Simulation summary

1. Pb2FePuO8 in Cmmm: DFT-r2SCAN mean electron mass 2.30 m_e
2. SnW3(PO4)6 in P1: r²SCAN+U electron density of states mass 4.5 m_e, effective density of conduction states at 300 K 2.4e+20 per cm³, distance to the next conduction band of its spin 0.01 eV, distance to the conduction bottom of the other spin 0.57 eV, hole mass 29 m_e, hole density of states mass 10 m_e